transition-state theory on optB88-vdW//r2SCAN+rVV10 (no better than guessing on published processes) run on bare Mo(110) versus amorphous SiO2 with 4.1 F per nm², initial uptake of MoCl5 with no inhibitor, precursor at 10 Pa (remark: r2SCAN+rVV10 missed its lab check on sticking probabilities; first steps on ideal surfaces, not a film's selectivity; one patch of a glass that a learned potential made; the limits are for a further step that takes 1 s or no time; the slab has a lower form; this approach missed its lab check on selectivity; uptake on Mo(110) may be too high) finished: lower limit of log10 of the uptake rate on Mo(110) over that on fluorinated SiO2 (250 °C) = 9.8, lower limit of log10 of the uptake rate on Mo(110) over that on fluorinated SiO2 (400 °C) = 8.8, lower limit of log10 of the uptake rate on Mo(110) over that on fluorinated SiO2 (550 °C) = 8.0, upper limit of log10 of the uptake rate on Mo(110) over that on fluorinated SiO2 (250 °C) = 13.0, upper limit of log10 of the uptake rate on Mo(110) over that on fluorinated SiO2 (400 °C) = 14.1, upper limit of log10 of the uptake rate on Mo(110) over that on fluorinated SiO2 (550 °C) = 14.9